Simulation summary

- (Zn, Si)-codoped w-AlN with Zn on 8.33% and Si on 8.33% of cation sites, (0001) layer under equibiaxial strain of +3%, one Al40Zn4Si4N48 special quasi-random cell, domain-wall-free polarity inversion through the h-BN-like layered structure: DFT-PBEsol (remark: the same calculation in r2SCAN+rVV10 missed its lab check; real films switch at far lower fields) forward-switching intrinsic E_c, from the steepest gradient of the energy–polarization path 22.9 MV/cm, intrinsic coercive field from the maximum slope of the switching path, backward 23.4 MV/cm
- C2 adsorbed on the Si-terminated (10-11) surface of hexagonal MoSi2: r²SCAN+rVV10//rev-vdW-DF2 (remark: the same calculation in rev-vdW-DF2 missed its lab check) formation energy w.r.t. CH4(g) + H2(g) 4.11 eV
- a-Al2O3 (F coverage: 7.2 nm⁻²), reaction SiMe3(NMe2) → SiMe3* + NMe2* (SiMe3(NMe2) = (dimethylamino)trimethylsilane), supercell area 1.11 nm², p_gas = 10 Pa: transition-state theory on HSE06-D3(BJ)//r²SCAN+rVV10 (remark: r2SCAN+rVV10 missed its lab check on sticking probabilities; a product has no bond to the surface, and might desorb; one patch of a glass that a learned potential made; the product can fall back, so it assumes a further step that takes 1 s; the slab has a lower form; with estimated vibrations) log10(r_net / s⁻¹) per site at 150 °C, competing reactions neglected -12.3, log10(r_net / s⁻¹) per site at 250 °C, competing reactions neglected -8.5, log10(r_net / s⁻¹) per site at 350 °C, competing reactions neglected -8.4, log10(r_net / s⁻¹) per site at 450 °C, competing reactions neglected -9.3
- non-crystalline In–Ga–Zn oxide with [In]:[Ga]:[Zn] = 2:1:1, hydroxyl's H at interstitial H (charge -1; with two electrons trapped on metals): DFT-r2SCAN (remark: such values missed their lab check, which had only other elements; a learned potential made the glass; most sites may ionize in a larger cell; some sites aren't minima in HSE06; most sites include a lasting rearrangement of the glass; most sites are probably less stable than at charge +1) arithmetic mean of the ²H C_Q magnitudes at 27 sites 0.234 MHz, min abs(C_Q) for ²H over 27 sites 0.095 MHz, largest absolute ²H quadrupole coupling constant C_Q among 27 sites 0.300 MHz, 1σ width of the distribution of ²H quadrupolar coupling (C_Q) magnitudes over 27 sites 0.053 MHz, ²H nuclear quadrupole coupling constant C_Q for H on O coordinated to 2 In and 1 Zn (mean absolute value, 5 sites) 0.255 MHz, size of the quadrupole coupling C_Q of ²H (mean over the 6 sites where its O is bonded to 3 In) 0.232 MHz